Computed values

## Y2ScAgC (P4/mmm, tetragonal)
DFT-r2SCAN results
absorptive part ε2 of the interband dielectric function averaged from 800 to 2500 nm: 16

## Sr5Si4 (C2/m, monoclinic)
DFT-r2SCAN results
absorptive part ε2 of the interband dielectric function averaged from 800 to 2500 nm: 8.8